HSE06-D3(BJ)//r2SCAN+rVV10 gives the reaction Al* + 3 F* + HNMe2(g) → Al vacancy + AlF2(NMe2)(g) + HF(g) at a top Al atom (originally bonded to 3 O and 3 F) on fluorinated α-Al2O3(0001), with 15.3 F per nm² (1.37 nm² cell) (remark: r2SCAN+rVV10 missed its lab check on which materials etch) a ΔE_overall per atom removed of 5.43 eV.